Computed values

We ran HSE06 on r2SCAN geometries on the O atom (of those within 4 Å) whose 1s level changes most at an O vacancy holding one H (charge -1; with two electrons trapped on metals) in amorphous InGaZnO4 of low density (5.24 g/cm³) (remark: such values missed their lab check; a learned potential made the glass; some sites may ionize in a larger cell; some sites include a lasting rearrangement of the glass; most sites are probably less stable than at charge +1) and found that its mean absolute nuclear quadrupole coupling constant C_Q of oxygen-17 across the 3 sites bonded to 1 indium and 2 gallium neighbours is 4.52 MHz and its size of the quadrupole coupling C_Q of ¹⁷O (mean over the 4 sites where it's bonded to 1 In, 1 Ga and 1 Zn) is 4.97 MHz.
When an O atom (in Cl3H2HfO3Zr; bonded to H, Zr and Hf) of the adsorbed product of the step Zr-O-H* + HfCl4 → Zr-O-HfCl3* + HCl (earlier: ZrCl4 binds at O-H and loses Cl as HCl, then H2O replaces the grafted group's Cl with OH, releasing HCl (three times)) on α-cristobalite SiO2(101) with 4.9 single silanols per nm² (coverage 0.61 per nm²) is calculated with r2SCAN+rVV10 (remark: the product may have lower forms), the internuclear distance of the oxygen-hydrogen bond is 0.96 angstrom, the internuclear distance of the oxygen-zirconium bond is 2.11 angstrom, the internuclear distance of the oxygen-hafnium bond is 2.17 angstrom and the height relative to the topmost heavy atom of the surface before adsorption is 2.4 angstrom.
We ran transition-state theory on RPBE with r2SCAN+rVV10's prefactor on a single Mo atom adsorbed on the Ru(0001) surface at 1/4 ML Cl coverage (remark: not checked against measurements; it has partly or wholly broken a bond of the surface; probably depends on the cell's size; the added element's arrangement is assumed) and found that its single-path hopping rate in the most favorable direction at 25 °C is 0.0013 s⁻¹, its single-path hopping rate in the most favorable direction at 100 °C is 1.7 s⁻¹, its single-path hopping rate in the most favorable direction at 250 °C is 6500 s⁻¹ and its single-path hopping rate in the most favorable direction at 400 °C is 620000 s⁻¹.
When a C atom (in C14H17Ru; bonded to 3 H and C; one of 2 alike) of reacted Ru(EtCp)2 (split into C14H17Ru (on Al and Ru) and H (on Ru)) on bare RuAl(110) surface (coverage 1.00 × 10¹⁴ cm⁻²) is calculated with PBEsol ΔSCF on r2SCAN+rVV10 geometries (remark: its lab check passed, but had no case like this; other products may be lower; the hole is probably overscreened in this small cell), the binding energy E$_{b}$ of the carbon 1s level with respect to the Fermi energy after calibration to one experimental line is 285.10 eV.
When Cr at the Al position (CrAl) in zinc blende AlP (F$\bar{4}$3m, no. 216) is calculated with DFT-HSE06 (remark: this method missed its lab check), the max. stable charge state q is 1 e and the lowest stable charge state q is -1 e.
We ran r2SCAN+rVV10 on rev-vdW-DF2 geometries on an ordered monolayer of the carboxylic acid C19H38O2 (R-COOH → RCOO* + ½ H2, R = octadecyl) on clean Mo(110) (coverage 4.77 molecules nm⁻², 1 per surface cell) (remark: this kind of calculation missed its lab check; such changes were mostly too negative; a carboxylate has bent over, and binds through its carbon too) and found that its work-function modification Δϕ due to the coating is -0.92 eV.
We ran DFT-r2SCAN on a complex of C at the O position and C at the O position (CO–CO) in corundum (Al$_{2}$O$_{3}$) (charge state +2) and found that its Bader effective charge of an individual Al atom at a distance of 2.9 Å from the defect center is 2.49 e, its Bader effective charge of an individual O atom at a distance of 3.0 Å from the defect center is -1.68 e, its Bader effective charge of an individual O atom at a distance of 3.2 Å from the defect center is -1.67 e, its Bader effective charge of an individual O atom at a distance of 3.4 Å from the defect center is -1.67 e, its Bader effective charge of an individual Al atom at a distance of 3.5 Å from the defect center is 2.50 e and its Bader effective charge of an individual O atom at a distance of 3.8 Å from the defect center is -1.67 e.
When the (001) surface of tetragonal (P42/nmc) HfO2 (indexed on the primitive cell, with water at a chemical potential of -1.0 eV from a free molecule's energy at 0 K, lowest termination found) is calculated with r2SCAN+rVV10 (remark: not checked against measurements), the water coverage is 7.9 H2O per nm².
We ran HSE06-D3(BJ)//r2SCAN+rVV10 on the reaction C6H11O* + H2O → C6H12O + OH* at a full inhibitor layer of 3-hexyne (bound by hexyne + H* → C6H11*; 3.0 per nm²) on hydroxylated monoclinic ZrO$_{2}$ ($\bar{1}$11) surface with a bridging OH density of 4.5 nm⁻² (lateral cell area: 1.33 nm²) (remark: r2SCAN+rVV10 missed its lab check on layers' densities and losses) and found that its adsorbed-product state energy with respect to the isolated reactants is -0.21 eV, its E(separated products) − E(separated reactants) is 0.77 eV, its net reaction energy with reactants and products at infinite separation and the surface annealed is 0.62 eV and its energy of desorption of the volatile product is 0.98 eV.
We ran DD-r2SCAN + one-dimensional multiphonon theory with HSE06 coupling on Mo on Si's site in diamond cubic Si (Fd-3m) (net spin 2 μB at charge 0 and 1 μB at charge -1) (remark: such values missed their lab check badly, and real capture can be far faster) and found that its direct nonradiative multiphonon electron capture cross section at T = 300 K, initial charge state 0 is 1.7e-15 cm².
We ran DD-PBE0 + transition-state theory with r2SCAN prefactors on one H atom captured in an O vacancy in a-InGaZnO_x (In:Ga:Zn = 4:2:3) (site-averaged) (remark: a learned potential made the glass; not checked against measurements; in r2SCAN it would probably ionise first at some sites) and found that its log10 of the hop rate (s⁻¹) for the lowest-barrier H jump between metal atoms, charge state +1, 100 °C is -10.9, its log10 of the hop rate (s⁻¹) for the lowest-barrier H jump between metal atoms, charge state +1, 250 °C is -4.0 and its log10 of the hop rate (s⁻¹) for the lowest-barrier H jump between metal atoms, charge state +1, 400 °C is -0.2.
When HF-mediated B–O bond cleavage of [BF(OH)$_{2}$-OH]⁻ in water (3 additional explicit water molecules, 1 M etchant, dissociative pathway) is calculated with r2SCAN-D4/SMD//B3LYP-D4 (remark: this method missed its lab check), the Gibbs energy of activation at 25 °C taken as the largest increase from the reactants or any preceding minimum is 32.4 kJ mol⁻¹ and the log10 of the Eyring rate constant per bond (s⁻¹) at 25 °C and 1 M etchant is 7.1.